compound & space group & functional & fraction of bismuth s states at the valence band edge [%] \\
\hline
RbBi$_{2}$F$_{7}$ & Cmmm, No. 65 & r2SCAN & 30 \\
GdBiSe$_{3}$ & R3c, No. 161 & r²SCAN+rVV10 & 5 \\